Calculated properties

r²SCAN+U+rVV10 gives Ti₂SeBr₄ in #44 a largest atomic moment of 0.89 μB, a magnetisation of 0.00 T and a lead of parallel spins over the best other order of -14 meV per magnetic atom. r2SCAN gives Cs₂AgGdCl₆ in #225 a largest atomic moment of 6.94 μB, a magnetisation of 0.26 T and a lead of parallel spins over the best other order of 0.0 meV per magnetic atom. HSE06 gives FeTcO₃ in #33 a largest atomic moment of 3.37 μB and a magnetisation of 0.00 T. r²SCAN+U predicts that K3FeO4 in Pnma has a largest atomic moment of 2.34 μB, a magnetisation of 0.25 T and a lead of parallel spins over the best other order of 2 meV per magnetic atom. r2SCAN predicts that Li₂CrN₂ in #33 has a largest atomic moment of 1.67 μB, a magnetisation of 0.47 T, a size of the spin polarisation at Fermi level of 100 % and a lead of parallel spins over the best other order of 53.6 meV per magnetic atom. r2SCAN gives YFeAl in R-3m a largest atomic moment of 2.64 μB, a magnetisation of 0.00 T, a size of the spin polarisation at Fermi level of 0.0 % and a lead of parallel spins over the best other order of -37 meV per magnetic atom. As measured, YFeAl (MgZn2 type, P63/mmc) has a saturation moment per atom of 0.033 μB. r2SCAN gives NaFe₄As₄ in #99 a largest atomic moment of 2.87 μB, a magnetisation of 0.00 T, a size of the spin polarisation at Fermi level of 0.0 % and a lead of parallel spins over the best other order of -175 meV per magnetic atom. r²SCAN+U gives K₄MnMo₃O₁₂ in #1 a largest atomic moment of 4.27 μB, a magnetisation of 0.00 T and a lead of parallel spins over the best other order of -12 meV per magnetic atom.